{"compound": "LiBeSb", "space_group": "F-43m", "method": "DFT-r2SCAN", "calculated density [g/cc]": 4.50, "signed distance to the hull of all other phases (positive above) [meV/atom]": -8, "cohesion energy [eV atom⁻¹]": 2.98}
{"compound": "InAl4N5", "space_group": "Cmc2_1", "method": "r2SCAN+rVV10", "calculated density [g/cc]": 4.33, "signed distance to the hull of all other phases (positive above) [meV/atom]": 22, "cohesion energy [eV atom⁻¹]": 5.51}